First-principles data

rock-salt indium mononitride, on the lattice of ScN | PET-OMat-S (machine-learned potential) | longitudinal sound velocity v_l (polycrystalline): 6.707 km/s | transverse sound velocity v_t of the polycrystalline aggregate: 3.584 km/s | Debye temperature Θ_D from the average sound velocity: 527.6 K; vs observed: unstrained InN (wurtzite, P63mc): Debye temperature = 660 K (calorimetric, calorimetry)
ScInN2 (R-3m) | GW (G₀W₀@PBE) | calculated minimum direct band gap: 3.068 eV
ZrSiTe (P4/nmm), -1% uniaxial strain along [110] | HSE06 | calculated band-gap energy: 0.0 eV
Hg2SSe (R-3m) | WC | minimum optical phonon frequency ω_min at the Γ point (imaginary modes negative): -66.84 1/cm
SnCdO2 (P4mm), at 4 GPa | PBE | calculated minimum direct band gap: 1.031 eV
In2AlP2As (P3m1) | HSE06@PBE | calculated band-gap energy: 1.5 eV
MgEu2Ga2 (P4/mbm) | PBE+U | volume: 28 Å³/atom
FeCoNi2 (Pmma), +0.8% biaxial strain in the (001) plane | PBEsol | volume: 11 Å³/atom